DFT results

La1 Ti2 Zn9 (No. 166), zirconium substituting for titanium, 25% Zr-doped
functional: r²SCAN
a: 5.217 angstrom
c: 25.12 angstrom
⟨d_NN⟩ (dopant site, 15-fold coordination): 3.041 angstrom
ΔV_atom/V_atom: 1.413 %

Al1 B1 In1 P3 (No. 156)
functional: HSE06
theoretical bandgap energy: 0.89 eV

As2 Nb1 Ti2 Zr1 (No. 63)
functional: HSE06
enthalpy of formation: -0.95 eV atom⁻¹

Al1 In2 Pd1 Rh2 Zr3 (No. 38)
functional: PBEsol
bulk modulus: 143 GPa

Nb2 Pt1 S8 Ti1 (No. 156), hafnium substituting for niobium (site 2 of 2), site fraction 1/8
functional: r2SCAN+D3(BJ)
substitution energy: -1.59 eV

O3 Si1 Zn1(010) surface (No. 30), slab thickness = 3.6 Å
functional: GW (G0W0 from PBEsol)
theoretical minimum direct band gap: 5.368 eV

rhombohedral HoOF(0001) surface, slab thickness = 6.3 Å
functional: HSEsol
remark: doubtful: it includes the strain energy of another functional's geometry
surface energy per unit area: 1.18 J/m^2

Pd6 Sn1 Te2 (No. 8), gallium substituting for tin, site fraction 1/4
functional: N12
remark: doubtful: it includes the strain energy of another functional's geometry
substitution energy: 0.14 eV

Mo2 N6 Ti1 Zr3 (No. 2)
functional: r²SCAN
a: 3.053 angstrom
b-axis lattice constant: 5.639 angstrom
c: 8.022 angstrom

Cr4 Ir1 Mo1 (No. 216), neutral molybdenum-on-iridium antisite, cell size N_atoms = 24
functional: r²SCAN
average displacement of first-nearest-neighbor atoms away from the defect site: 0.010 angstrom
maximum host-atom displacement Δr_max: 0.019 angstrom

I4 Li1 Sc1 (No. 12)
functional: rVV10
G_VRH: 9.80 GPa
Hill-averaged Young's modulus: 24.88 GPa
Poisson's ratio (Hill): 0.270

Br4 Cl2 Ru1 Tl2(001) surface (No. 12), slab thickness = 11.7 Å
functional: HISS
magnetic moment per atom: 0.22 μB/atom

LaRh2P2 (I4/mmm)
functional: PBEsol
single-crystal elastic constant C33: 283.6 GPa
single-crystal elastic constant C44: 86.65 GPa
Poisson's ratio (Hill): 0.299
polycrystalline longitudinal sound velocity: 5.828 km s⁻¹
speed of sound (shear waves, polycrystal): 3.120 km s⁻¹
Debye temperature (elastic): 407.3 K

Ir2 Si1 (No. 62), cobalt substituting for silicon, site fraction 1/8
functional: r2SCAN+rVV10
near-Fermi-level density of states (DOS, window half-width ≈ 0.4 eV): 0.516 states/eV per atom
spin polarization around the Fermi energy: -5.07 %
net spin magnetic moment per cell: 3.209 Bohr magnetons
highest spin moment of any atom: 2.186 Bohr magnetons

Al2 Sc2 Zn1(100) surface (No. 127), slab thickness = 13.1 Å
functional: PBEsol
surface energy per unit area: 1.60 J/m^2

C2 Cu1 N1 Zr4 (No. 166)
functional: HSE06
remark: doubtful: it includes the strain energy of another functional's geometry
enthalpy of formation: -1.00 eV atom⁻¹

Ca1 Ir2 Si2 Sr1 (No. 99), neutral silicon vacancy (site 1 of 2), relative to the pure elements, supercell of 24 atoms
functional: PBEsol
defect formation energy: 3.24 eV

Cu3 O12 Ti4 (No. 204), neutral oxygen self-interstitial, cell size N_atoms = 38
functional: OFR2
near-Fermi-level density of states (DOS, window half-width ≈ 0.4 eV): 0.301 states/eV per atom

As2 La2 Pt1 (No. 194), phosphorus substituting for arsenic (6-fold site), site fraction 1/12
functional: PBEsol
near-Fermi-level density of states (DOS, window half-width ≈ 0.4 eV): 0.255 states/eV per atom

Au1 Pd1 V1(110) surface (No. 107), slab thickness = 13.6 Å
functional: HSE06
theoretical bandgap energy: 0.00 eV

Mg2Pd3Sn2 (R3m), (11-20) surface, 11.2 Å film
functional: optPBE-vdW
remark: doubtful: it includes the strain energy of another functional's geometry
surface energy per unit area: 0.96 J/m^2

Zr6RhSb2 (P31m), neutral Sb vacancy, 27-atom cell, from the pure elements
functional: PET-OMat-S (machine-learned potential)
defect formation energy: 3.85 eV

C2 Nb1 V2(112̄0) surface (No. 166), slab thickness = 7.5 Å
functional: PBEsol
surface energy per unit area: 3.41 J/m^2

Ag3 Al2 Zn3(010) surface (No. 12), slab thickness = 11.4 Å
functional: r²SCAN
surface energy per unit area: 0.80 J/m^2

Ba2 Se1 Te1(010) surface (No. 59), slab thickness = 16.9 Å
functional: HSE06
mean NN distance: 3.349 angstrom
distance between the top and bottom atomic planes of the slab: 13.94 angstrom
shortest interatomic contact: 3.284 angstrom

Mo1 W5(110) surface (No. 12), slab thickness = 12.0 Å
functional: r²SCAN
near-Fermi-level density of states (DOS, window half-width ≈ 0.2 eV): 0.665 states/eV per atom

Ag1 Cu1 Ni1 Sn1 (No. 40)
functional: HSE06
near-Fermi-level density of states (DOS, window half-width ≈ 0.2 eV): 0.283 states/eV per atom

Ir2 La5 Sn1 (No. 69), lead substituting for tin, site fraction 1/4
functional: r2SCAN+SOC
near-Fermi-level density of states (DOS, window half-width ≈ 0.4 eV): 0.883 states/eV per atom

Au2 N1 Sr4(100) surface (No. 139), slab thickness = 5.1 Å
functional: r²SCAN
surface energy per unit area: 0.50 J/m^2

Ba2 H3 In3 Sn3 Sr1 (No. 146)
functional: PET-OMAD-S (machine-learned potential)
speed of sound (shear waves, polycrystal): 1.923 km s⁻¹
Debye temperature (elastic): 217.3 K

MoPt2-type WPt₂(010) surface, slab thickness = 7.9 Å
functional: r²SCAN
work function: 5.16 eV

TaAu5 (P-62m)
functional: EAM (force field)
remark: without LO-TO splitting
ω_max(Γ): 117 cm-1